Within r2SCAN+rVV10, Y2RuO7 (space group P4/mbm) is found to have a formation energy of -2.13 eV per atom.
Within r2SCAN+rVV10, BiInNbTe5 (space group P1) (remark: the magnetic order is undecided) is found to have a total magnetic moment per atom of 0.11 Bohr magnetons per atom.
Within r²SCAN, In5Si2 (space group R-3m) is found to have a density of 5.73 g/cc, a cohesive energy (E_coh) of 2.98 eV per atom and a density of states at the Fermi energy of 0.28 per eV per atom.
Within anisotropic Eliashberg theory in r2SCAN, TiHS (space group P-6m2) is found to have a Tc within anisotropic Migdal-Eliashberg theory at the r2SCAN level of 14.2 K.
Within r²SCAN, Cr3GeTe3 (space group P63/m) is found to have a total magnetic moment per atom of 0.00 Bohr magnetons per atom.
Co3B (space group Pnma) was studied in r²SCAN, where its total magnetic moment per atom equals 1.06 Bohr magnetons per atom. When it is measured, the saturation moment per atom is 0.84 μB (Fe3C type, bulk magnetic measurements).
Ge3As2Se3 (space group P21) was studied in r2SCAN+rVV10, where its formation energy equals -0.16 eV per atom.
Within r2SCAN+rVV10, Ru3P4 (space group C2/m) is found to have a formation energy of -0.62 eV per atom.
Within r2SCAN+rVV10, TiAuP (space group P21/m) (no spin) is found to have a density of 9.46 g/cc, a cohesive energy (E_coh) of 4.94 eV per atom and a density of states at the Fermi energy of 0.39 per eV per atom.
HfTi7 (space group P63/mmc) (double counting: fixed, bands: pbesol, kelvin: 600) was studied in PBEsol+DMFT at 600 K with a fixed double counting, paramagnetic, where its calculated paramagnetic-phase band gap from dynamical mean-field theory equals 0.0 eV, its effective mass enhancement from dynamical mean-field theory equals 1.23, its Sommerfeld coefficient γ per formula unit from DMFT equals 34.3 mJ/(mol K²), its maximum persistent local moment μ_loc (one Cartesian component, paramagnetic DMFT) equals 0.24 μB and its maximum DMFT instantaneous local moment √⟨m_z²⟩ equals 1.69 μB.
Within PBEsol+DMFT at 600 K with U = 8.4 eV and a fixed double counting, LiNi8Si2 (space group Immm) (u: 8.4, double counting: fixed, bands: pbesol, kelvin: 600) is found to have a minimum of the magnetic-ion character at the VBM and at the CBM (DMFT, 0 if gapless or if the gap is set by a wide band) of 0.00 %.
LiSc2Cr3O6(CO3)2 (space group R-3) was studied in r²SCAN (remark: the magnetic order is undecided), where its total magnetic moment per atom equals 0.15 Bohr magnetons per atom.